Calculated properties

[HSE06 hybrid DFT] 4H-SiC, P_C-Cl_C associate, 4H polytype, charge -1, spin 1/2, on the hexagonal site of C and the quasi-cubic site of C, about C1 symmetry, nucleus: C with 4 Si at 1.84 to 1.89 Å, 1.84 Å from the atom with the most spin (remark: probably depends on the cell's size): principal ¹³C hyperfine value (smallest in size) = 20.5 MHz, principal ¹³C hyperfine value (middle in size) = 20.8 MHz, principal ¹³C hyperfine value (largest in size) = 26.4 MHz, core-polarization part of the isotropic ¹³C hyperfine coupling = -0.45 MHz
[HSE06 hybrid DFT] C (space group #227), Os_C defect, charge -1, spin 1/2, about C3v symmetry, nucleus: C with 4 C at 1.52 to 1.55 Å, 4.03 Å from the atom with the most spin, mean of 3 alike: principal ¹³C hyperfine value (smallest in size) = 22.9 MHz, principal ¹³C hyperfine value (middle in size) = 23.1 MHz, principal ¹³C hyperfine value (largest in size) = 27.2 MHz, core-polarization part of the isotropic ¹³C hyperfine coupling = -0.96 MHz
[HSE06 hybrid DFT] hexagonal BN, C_N-C_B associate, at the measured lattice, charge +1, spin 1/2, about C2v symmetry, nucleus: C with 1 C at 1.43 Å and 2 B at 1.54 Å, part of the defect and with the most spin: principal ¹³C hyperfine value (smallest in size) = -9.91 MHz, principal ¹³C hyperfine value (middle in size) = -10.1 MHz, principal ¹³C hyperfine value (largest in size) = 142 MHz, core-polarization part of the isotropic ¹³C hyperfine coupling = -57.6 MHz
[HSE06 hybrid DFT] HfZrO4 (space group Pc), C on O's site next to Ta on Hf's site, polar orthorhombic phase, Hf and Zr in alternate (001) planes, charge 0, spin 1/2, on the O site with 2 Hf and 1 Zr at a mean 2.11 Å, about C1 symmetry, nucleus: C with 1 Ta at 1.97 Å, 1 Hf at 2.23 Å and 1 Zr at 2.26 Å, part of the defect and with the most spin (remark: this charge is never the stable one): principal ¹³C hyperfine value (smallest in size) = -20.2 MHz, principal ¹³C hyperfine value (middle in size) = -20.8 MHz, principal ¹³C hyperfine value (largest in size) = 140 MHz, core-polarization part of the isotropic ¹³C hyperfine coupling = -63.0 MHz